tetragonal PbZr0.5Ti0.5O3(001) film (space group P4mm) between two short-circuited SrO-terminated SrIrO3(001) electrodes, 17 cation planes thick, ending in (Zr,Ti)O2, ordered alloy, cubic perovskite SrIrO3 strained to fit the film, abrupt single-domain model, planes counted from the interface that the polarization points away from
functional: r2SCAN+rVV10
remark: not checked against measurements
average cation charge from Bader analysis in cation layer 7: 2.47 e
average cation charge from Bader analysis in cation layer 8: 1.41 e
average cation charge from Bader analysis in cation layer 9: 2.47 e
average cation charge from Bader analysis in cation layer 10: 1.41 e
average cation charge from Bader analysis in cation layer 11: 2.47 e
average cation charge from Bader analysis in cation layer 12: 1.41 e

tetragonal (P4mm) PbTiO3(001) sandwiched between short-circuited Pt(001) electrodes, 17 cation planes thick, ending in PbO, at -1% biaxial strain, fcc Pt strained to fit the film, abrupt single-domain model, planes counted from the interface that the polarization points away from
functional: r2SCAN+rVV10
remark: not checked against measurements
average cation charge from Bader analysis in cation layer 7: 1.43 e
average cation charge from Bader analysis in cation layer 8: 2.28 e
average cation charge from Bader analysis in cation layer 9: 1.43 e
average cation charge from Bader analysis in cation layer 10: 2.28 e
average cation charge from Bader analysis in cation layer 11: 1.43 e
average cation charge from Bader analysis in cation layer 12: 2.28 e

short-circuited W(111)/wurtzite AlN(0001)/W(111) capacitor, 8 cation planes thick, bcc W strained to fit the film, abrupt single-domain model, planes counted from the interface that the polarization points away from
functional: r2SCAN+rVV10
remark: not checked against measurements
average cation charge from Bader analysis in cation layer 7: 2.40 e
average cation charge from Bader analysis in cation layer 8: 2.19 e

a shorted capacitor of polar (Pca21) Hf0.5Zr0.5O2 (001) between Ir(110) electrodes, 8 cation planes thick, ordered alloy, fcc Ir strained to fit the film, abrupt single-domain model, polarization counted from cubic fluorite, polarized from bottom to top, with one O moved from the film's outermost layer into the electrode at the top interface, one per 79 Å², neutral cell, planes counted from the interface that the polarization points away from
functional: r2SCAN+rVV10
remark: not checked against measurements; an electrode reconstructed; the defect is spread over several sites
average cation charge from Bader analysis in cation layer 7: 2.66 e
average cation charge from Bader analysis in cation layer 8: 2.42 e

a shorted capacitor of polar (Pca21) Hf0.5Zr0.5O2 (001) between N-ended MoN(0001) electrodes, 8 cation planes thick, ordered alloy, NiAs-type MoN strained to fit the film, abrupt single-domain model, polarization counted from cubic fluorite, planes counted from the interface that the polarization points away from
functional: r2SCAN+rVV10
remark: not checked against measurements; the electrode is strained by up to 8.1%; an electrode reconstructed
average cation charge from Bader analysis in cation layer 7: 2.66 e
average cation charge from Bader analysis in cation layer 8: 2.60 e

hexagonal wurtzite Al0.67Sc0.33N(0001) slab between the N-terminated (111) surfaces of two NbN electrodes shorted together, 8 cation planes thick, ordered alloy with zigzag chains of the rarer cation, rock-salt NbN strained to fit the film, abrupt single-domain model, planes counted from the interface that the polarization points away from
functional: r2SCAN+rVV10
remark: not checked against measurements; the electrode is strained by up to 5.0%; an electrode reconstructed
average cation charge from Bader analysis in cation layer 7: 2.23 e
average cation charge from Bader analysis in cation layer 8: 2.24 e

hexagonal wurtzite AlN(0001) slab between the Ti-terminated (111) surfaces of two TiN electrodes shorted together, 10 cation planes thick, rock-salt TiN strained to fit the film, abrupt single-domain model, planes counted from the interface that the polarization points away from
functional: r2SCAN+rVV10
remark: not checked against measurements
average cation charge from Bader analysis in cation layer 7: 2.40 e
average cation charge from Bader analysis in cation layer 8: 2.40 e
average cation charge from Bader analysis in cation layer 9: 2.40 e
average cation charge from Bader analysis in cation layer 10: 1.46 e

a shorted capacitor of wurtzite GaN (0001) between Ti-ended TiN(111) electrodes, 8 cation planes thick, rock-salt TiN strained to fit the film, abrupt single-domain model, planes counted from the interface that the polarization points away from
functional: r2SCAN+rVV10
remark: not checked against measurements; the electrode is strained by up to 6.6%
average cation charge from Bader analysis in cation layer 7: 1.27 e
average cation charge from Bader analysis in cation layer 8: 0.88 e

Pca2_1 Hf0.5Zr0.5O2(001) ferroelectric capacitor with W(001) electrodes under short-circuit boundary conditions, 8 cation planes thick, ordered alloy, bcc W strained to fit the film, abrupt single-domain model, polarization counted from cubic fluorite, planes counted from the interface that the polarization points away from
functional: r2SCAN+rVV10
remark: not checked against measurements; the electrode is strained by up to 5.2%
average cation charge from Bader analysis in cation layer 7: 2.66 e
average cation charge from Bader analysis in cation layer 8: 2.25 e

orthorhombic (Pca2_1) Hf0.5Zr0.5O2(001) ferroelectric capacitor with Ti-terminated TiN(111) electrodes at zero bias, 8 cation planes thick, ordered alloy, rock-salt TiN strained to fit the film, abrupt single-domain model, polarization counted from cubic fluorite, polarized from bottom to top, with one O vacancy between cation planes 7 and 8 from the bottom, on a site that is fourfold in the bulk, one per 79 Å², neutral cell, planes counted from the interface that the polarization points away from
functional: r2SCAN+rVV10
remark: not checked against measurements; the film became distorted at an interface
average cation charge from Bader analysis in cation layer 7: 2.43 e
average cation charge from Bader analysis in cation layer 8: 1.84 e

metal–ferroelectric–metal stack (P4mm BaTiO3 (001) film, NiAl (001) electrodes with Ni termination, short-circuited), 17 cation planes thick, ending in BaO, CsCl-type NiAl strained to fit the film, abrupt single-domain model, planes counted from the interface that the polarization points away from
functional: r2SCAN+rVV10
remark: not checked against measurements
average cation charge from Bader analysis in cation layer 7: 1.56 e
average cation charge from Bader analysis in cation layer 8: 2.29 e
average cation charge from Bader analysis in cation layer 9: 1.56 e
average cation charge from Bader analysis in cation layer 10: 2.29 e
average cation charge from Bader analysis in cation layer 11: 1.56 e
average cation charge from Bader analysis in cation layer 12: 2.29 e

ferroelectric orthorhombic (Pca2_1) Hf0.5Zr0.5O2(001) sandwiched between RuAl(110) electrodes under short-circuit conditions, 8 cation planes thick, ordered alloy, CsCl-type RuAl strained to fit the film, abrupt single-domain model, polarization counted from cubic fluorite, polarized from bottom to top, with one O moved from the film's outermost layer into the electrode at the bottom interface, one per 79 Å², neutral cell, planes counted from the interface that the polarization points away from
functional: r2SCAN+rVV10
remark: not checked against measurements
average cation charge from Bader analysis in cation layer 7: 2.66 e
average cation charge from Bader analysis in cation layer 8: 2.34 e

short-circuited CoSi2/o-ZrO2/CoSi2 heterostructure (polar Pca2_1 phase, Co-terminated electrodes, all layers (001)-oriented), 8 cation planes thick, fluorite-type CoSi2 strained to fit the film, abrupt single-domain model, polarization counted from cubic fluorite, planes counted from the interface that the polarization points away from
functional: r2SCAN+rVV10
remark: not checked against measurements
average cation charge from Bader analysis in cation layer 7: 2.68 e
average cation charge from Bader analysis in cation layer 8: 2.41 e

a shorted capacitor of polar (Pca21) Hf0.5Zr0.5O2 (001) between B-ended ZrB2(0001) electrodes, 8 cation planes thick, ordered alloy, AlB2-type ZrB2 strained to fit the film, abrupt single-domain model, polarization counted from cubic fluorite, planes counted from the interface that the polarization points away from
functional: r2SCAN+rVV10
remark: not checked against measurements
average cation charge from Bader analysis in cation layer 7: 2.67 e
average cation charge from Bader analysis in cation layer 8: 2.47 e

tetragonal KNbO3(001) film (space group P4mm) between two short-circuited SrO-terminated SrVO3(001) electrodes, 17 cation planes thick, ending in NbO2, cubic perovskite SrVO3 strained to fit the film, abrupt single-domain model, planes counted from the interface that the polarization points away from
functional: r2SCAN+rVV10
remark: not checked against measurements
average cation charge from Bader analysis in cation layer 7: 2.85 e
average cation charge from Bader analysis in cation layer 8: 0.83 e
average cation charge from Bader analysis in cation layer 9: 2.85 e
average cation charge from Bader analysis in cation layer 10: 0.83 e
average cation charge from Bader analysis in cation layer 11: 2.84 e
average cation charge from Bader analysis in cation layer 12: 0.83 e

short-circuited Ni(111)/wurtzite GaN(0001)/Ni(111) capacitor, 8 cation planes thick, fcc Ni strained to fit the film, abrupt single-domain model, planes counted from the interface that the polarization points away from
functional: r2SCAN+rVV10
remark: not checked against measurements
average cation charge from Bader analysis in cation layer 7: 1.61 e
average cation charge from Bader analysis in cation layer 8: 1.32 e